DFT results

[r2SCAN+rVV10] orthorhombic titanium silicide (TiSi) (Cmmm, No. 65), (010) facet, 10.3 Å film: calculated band gap = 0.00 eV [experiment: bulk TiSi (Pnma): band gap 0 eV (metallic, no gap)]
[BLYP] Sc5IrZn4 (P4/mmm), (110) surface, 9.3 Å film: calculated band gap = 0.00 eV
[DFT (r2SCAN)] orthorhombic Ge3C2 (Imm2, No. 44), (110) facet, 4.9 Å film: calculated band gap = 0.00 eV
[hybrid DFT (HSE06)] monoclinic Sc4N2Se3 (C2/m, No. 12), (010) facet, 7.3 Å film: calculated band gap = 2.36 eV